According to HSE06 on r2SCAN geometries, 3C-SiC (F-43m) with Tl on 3.12% of the C sites (1.5×10²¹ cm⁻³) (periodic array of neutral dopants, at the undoped r2SCAN lattice, no spin-orbit coupling) (remark: not checked against measurements; one dopant per cell can't show mixed charge states) has a number of free charge carriers in the host bands per impurity atom of 0.00. At the r2SCAN level, F-43m 3C-SiC with Ti impurities filling 3.12% of the Si sites (N_Ti = 1.5×10²¹ cm⁻³) (periodic dopants in the neutral charge state, lattice vectors of the r2SCAN-relaxed undoped host, spin-orbit effects omitted) (remark: not checked against measurements) shows a number of free charge carriers in the host bands per impurity atom of 0.00. According to LAK on r2SCAN geometries, P6_3mc GaN with a substitutional In_Ga concentration of 6.1×10²⁰ cm⁻³ (1.39% of Ga sites) (periodic dopants in the neutral charge state, lattice vectors of the r2SCAN-relaxed undoped host, spin-orbit effects omitted) (remark: not checked against measurements) has a number of free charge carriers in the host bands per impurity atom of 0.00. According to r2SCAN, Ti-doped Ge (Fd-3m, 3.12 at.% substitutional Ti, 1.4×10²¹ cm⁻³) (periodic charge-neutral doping, pristine r2SCAN lattice constants, SOC not included, using the L-valley conduction band edge) (remark: not checked against measurements) has a number of free charge carriers in the host bands per impurity atom of 0.00. At the r2SCAN level, Si3Ge (P-4m2) with O on 6.25% of the Ge sites (7.5×10²⁰ cm⁻³) (ordered alloy, periodic array of neutral dopants, at the undoped r2SCAN lattice, site symmetry mm2, no spin-orbit coupling) (remark: not checked against measurements; one dopant per cell can't show mixed charge states) shows a number of free charge carriers in the host bands per impurity atom of 0.00. According to LAK on r2SCAN geometries, P-doped GaAs (F-43m, 3.4×10²⁰ cm⁻³, 1.56% of As sites substituted) (periodic dopants in the neutral charge state, lattice vectors of the r2SCAN-relaxed undoped host, spin-orbit effects omitted) (remark: not checked against measurements) has a number of free charge carriers in the host bands per impurity atom of 0.00. According to TASK on r2SCAN geometries, Sn-doped rutile GeO2 (P42/mnm) with 6.25% of the Ge sites substituted (2.2×10²¹ cm⁻³) (periodic dopants in the neutral charge state, lattice vectors of the r2SCAN-relaxed undoped host, spin-orbit effects omitted) (remark: not checked against measurements) has a number of free charge carriers in the host bands per impurity atom of 0.00. According to LAK on r2SCAN geometries, ZnO (P63mc) with Pb on 1.39% of the Zn sites (5.9×10²⁰ cm⁻³) (periodic array of neutral dopants, at the undoped r2SCAN lattice, no spin-orbit coupling) (remark: not checked against measurements; one dopant per cell can't show mixed charge states) has a number of free charge carriers in the host bands per impurity atom of 0.00. According to TASK on r2SCAN+rVV10 geometries, oxygen-doped 2H-MoTe2 (P63/mmc) at a doping level of 2.6×10²⁰ atoms/cm³ (1% Te-site substitution) (bulk layered host at its undoped r2SCAN+rVV10 lattice constants, regularly spaced neutral dopants, without spin-orbit effects) (remark: not checked against measurements) has a number of free charge carriers in the host bands per impurity atom of 0.00. At the HSE06 on r2SCAN geometries level, InSb (F-43m) with Tl on 3.12% of the In sites (4.5×10²⁰ cm⁻³) (periodic array of neutral dopants, at the undoped r2SCAN+rVV10 lattice, no spin-orbit coupling) (remark: not checked against measurements) shows a number of free charge carriers in the host bands per impurity atom of 0.00, a calculated intrinsic band gap of the host material of 0.317 eV and a calculated energy gap between the highest occupied and lowest unoccupied bands of the doped cell on the k-point mesh of 0.261 eV. According to LAK on r2SCAN geometries, cubic ZnS (F-43m) with Ga on 3.12% of the Zn sites (8.0×10²⁰ cm⁻³) (periodic array of neutral dopants, at the undoped r2SCAN lattice, no spin-orbit coupling) (remark: not checked against measurements; one dopant per cell can't show mixed charge states) has a number of free charge carriers in the host bands per impurity atom of 0.00. At the HSE06 on r2SCAN geometries level, Fd-3m diamond containing 2.8×10²¹ cm⁻³ of substitutional Tl (1.56% of all C sites) (periodic dopants in the neutral charge state, lattice vectors of the r2SCAN-relaxed undoped host, spin-orbit effects omitted) (remark: not checked against measurements; one dopant per cell can't show mixed charge states) shows a number of free charge carriers in the host bands per impurity atom of 0.00. According to TASK on r2SCAN geometries, In-doped ZnTe (F-43m, 5.6×10²⁰ cm⁻³, 3.12% of Zn sites substituted) (periodic dopant array, charge state q = 0, cell fixed to the undoped r2SCAN+rVV10 lattice, no SOC) (remark: not checked against measurements; one dopant per cell can't show mixed charge states) has a number of free charge carriers in the host bands per impurity atom of 0.00. According to TASK on r2SCAN geometries, Zn2SnO4 (P4122) with Zr on 12.5% of the Sn sites (1.5×10²¹ cm⁻³) (periodic array of neutral dopants, at the undoped r2SCAN lattice, no spin-orbit coupling) (remark: not checked against measurements) has a number of free charge carriers in the host bands per impurity atom of 0.00.